Simulation summary

1. amorphous SiO2 with 4.1 OH per nm², reaction [CHO2]* + Ru(EtCp)2 → EtCp* + [CHO2]Ru(EtCp) (Ru(EtCp)2 = bis(ethylcyclopentadienyl)ruthenium) at a full inhibitor layer of HCOOH (bound by HCOOH + OH* → CHO2* + H2O; 4.1 per nm²), 1.45 nm² cell: r2SCAN+rVV10 (remark: not checked against measurements; from a constrained structure, not a true saddle; one patch of a glass that a learned potential made; the slab has a lower form) apparent activation energy relative to the separated reactants 2.59 eV, E$_{a}$ from the adsorbed state 3.46 eV